First-principles data

DFT (LDA) run on OS3Ti2 (space group Amm2), under uniaxial strain of +0.8% in the [010] direction (remark: doubtful: it includes the strain energy of another functional's geometry) finished: energy relative to the unstrained cell = 2.171 meV/atom
PET-OMAD-S (machine-learned potential) run on As2Ga4PSb (space group P-42m), under biaxial strain of +3% in the (001) plane finished: energy relative to the unstrained cell = 11.70 meV/atom, mean in-plane stress, positive in tension = 2.555 GPa